We ran r2SCAN on amorphous Al40Hf34Ta14Ti12 oxide (remark: a learned potential made the glass) and found that its static dielectric constant ε0 is 15.1.

We ran r2SCAN on amorphous HfO2-ZrO2-Ta2O5-La2O3 (molar ratio 37.5:37.5:17.5:7.5) (remark: a learned potential made the glass) and found that its static dielectric constant ε0 is 19.5.

We ran r2SCAN+rVV10 on amorphous S55Sb19Te18Ge8 (remark: a learned potential made the glass) and found that its ρ is 3.969 g cm⁻³, its modulus of elasticity is 18.3 GPa, its average CN is 2.40, its average nearest-neighbor bond length is 2.444 Å and its formation energy per atom (E_form) is -0.128 eV per atom.

When amorphous Sb16Ge14Te63Se7 is calculated with r2SCAN with HSE06's shift (remark: a learned potential made the glass), the refractive index n at λ = 1550 nm is 4.599.

We ran r2SCAN on amorphous Si30Te59Se11 (remark: a learned potential made the glass) and found that its static dielectric constant ε0 is 12.5.

When amorphous Ge22Si12Te66 is calculated with a learned potential, the ρ is 4.900 g cm⁻³, the atomic density is 28.49 atoms/nm³ and the mean coordination number (MCN) is 2.733.

We ran r2SCAN on amorphous Zr58La30Si12 oxide (remark: a learned potential made the glass) and found that its static dielectric constant ε0 is 23.1.

We ran r2SCAN with HSE06's shift on amorphous SiO2-Al2O3-SrO (molar ratio 67:13.6:19.3) (remark: a learned potential made the glass) and found that its theoretical optical band gap (Tauc) is 6.43 eV and its refractive index n at λ = 633 nm is 1.538.